{"formula": "Sc2Ge2O7", "sg": "#15", "xc": "r²SCAN", "formation enthalpy [eV atom⁻¹]": -2.76}
{"formula": "Na2ThBr4Cl2", "sg": "#136", "xc": "r²SCAN+rVV10", "formation enthalpy [eV atom⁻¹]": -2.03}
{"formula": "Ti8CN4", "sg": "#115", "xc": "r²SCAN", "formation enthalpy [eV atom⁻¹]": -1.44}
{"formula": "La2AlRhO6", "sg": "#148", "xc": "r²SCAN", "formation enthalpy [eV atom⁻¹]": -2.98}
{"formula": "Na3BiO4", "sg": "#13", "xc": "HSE", "formation enthalpy [eV atom⁻¹]": -1.35, "observed": "formation enthalpy -288 kcal/mol, or -1.56 eV/atom (298 K)"}
{"formula": "TaPd2", "sg": "#63", "xc": "r²SCAN", "formation enthalpy [eV atom⁻¹]": -0.44}
{"formula": "W16Mo15Sb", "sg": "#71", "xc": "r²SCAN", "formation enthalpy [eV atom⁻¹]": 0.04}
{"formula": "antiperovskite Mg3BiN", "xc": "r²SCAN", "formation enthalpy [eV atom⁻¹]": -0.64}